| Compound | Symmetry | Case | Theory | Remark | Result |
|---|---|---|---|---|---|
| FeNiP4(110) surface | P2/m, No. 10 | 5.0 Å thick film | PBEsol | doubtful | avg. NN distance rNN 2.189 Å; z_max − z_min of the slab's atomic positions 2.939 Å; shortest interatomic contact 2.169 Å |
| silver subfluoride (Ag2F) | P-3m1 | (11-20) surface, 6.1 Å film | PBE | - | avg. NN distance rNN 2.454 Å; z_max − z_min of the slab's atomic positions 4.582 Å; shortest interatomic contact 2.446 Å |
| orthorhombic stannous sulfide | Pnma, No. 62 | freestanding sheet, 3-layer-thick film | rVV10 | - | avg. NN distance rNN 2.658 Å; vertical height h between the lowest and highest atoms 14.43 Å; average spacing between adjacent layers 5.757 Å |
| S3SeZn4(11-20) surface | P3m1, No. 156 | 3.8 Å thick film | PBEsol | - | avg. NN distance rNN 2.256 Å; z_max − z_min of the slab's atomic positions 2.568 Å; shortest interatomic contact 2.237 Å |